Simulation summary

Formula & Space group & System & Method & Remark & Result \\
\hline
Ni5AgCu4Sb2 & Cm & - & HSE06 & - & mean atomic volume 13 Å³/atom \\
Ga2Te2ClBr & Cm & - & rVV10 & - & mean atomic volume 32 Å³/atom \\
Y$_{2}$La$_{2}$O$_{4}$I$_{3}$Br & I4mm & - & optB88-vdW & - & mean atomic volume 25 Å³/atom \\
La$_{2}$GdO$_{4}$Cl & P4/mmm & - & SOGGA & - & harmonic mean of the directional hole effective masses 1.524 m0; maximum local spin moment 6.777 μ_B \\
Cs$_{2}$InCl$_{5}$ (cesium indium chloride) & P4/mmm & ε_[100] = -1%, uniaxial & r2SCAN & doubtful & harmonic mean of the directional hole effective masses 1.728 m0 \\
IrCo8 & I4/mmm & - & PBEsol & - & density 11.25 g cm⁻³; mean distance to the closest neighbouring atom 2.432 Å; a-axis lattice constant 7.468 Å; length of lattice vector c 3.514 Å; average nearest-neighbor distance at the 12-coordinate Co site 2.484 Å \\
V2SSe3 & Pmm2 & on the lattice of Mo2SSe3 & HSE06+D3(BJ) & - & net spin moment 0.3 μ_B/atom \\
Sr2TeSeV4O16 & C2/m & - & r2SCAN & - & electron band mass 1.13 m0 \\
Ni$_{5}$AuIn$_{9}$ intermetallic & P31m & - & HSE06 & - & ΔH$_{f}$ -0.2 eV/atom \\
Sn$_{3}$HfSSe$_{7}$ & P3m1 & - & r2SCANh & - & calculated E$_{g}$^dir 1.781 eV \\
InBi$_{4}$Se$_{7}$ (indium bismuth selenide) & P$\bar{3}$m1 & (0001)-plane biaxial strain: +2%, cell clamped out of plane & r2SCAN+rVV10 & - & E$_{strain}$ 6.257 meV atom⁻¹; direction-averaged in-plane stress σ$_{ip}$ (positive for tension) 1.780 GPa \\
HgAg$_{2}$SiSe$_{3}$Te & Cm & +1.5% (010) biaxial strain & HSE06 & - & a-axis lattice constant 8.629 Å; cell length b 8.251 Å; length of lattice vector c 7.531 Å; density 6.050 g cm⁻³; mean distance to the closest neighbouring atom 2.476 Å; shortest Se–neighbor distance in the first coordination shell 2.289 Å \\
Mn3CoPtNi5 & Pm & - & BEEF-vdW & - & net spin moment 1.5 μ_B/atom \\
Hf$_{6}$CN$_{5}$ & C2/m & ε_[010] = -2.4%, uniaxial & MACE-MPA-0 (machine-learned potential) & - & E$_{strain}$ 8.332 meV atom⁻¹; uniaxial stress (+ tensile, − compressive) -9.598 GPa \\
AgNi$_{8}$In$_{3}$ intermetallic & R3m & in the AgCu$_{8}$In$_{3}$ lattice & BEEF-vdW & - & net spin moment 0.1 μ_B/atom \\
Cr$_{4}$N$_{3}$ (chromium nitride) & I4/mmm & - & LDA & doubtful & net spin moment 0.2 μ_B/atom \\